{"compound": "RuO4 adsorbed on bare InP(110)", "system": "coverage 0.68 per nm², intact", "method": "r2SCAN+rVV10", "remark": "partly dissociated, with a bond stretched by over 18%; at best metastable, as a reacted form is lower in r2SCAN+rVV10", "minimum O-In distance between adsorbate O and surface In [Å]": 2.17, "minimum O-P distance between adsorbate O and surface P [Å]": 1.58, "largest Δr(Ru–O) upon adsorption [Å]": 0.418}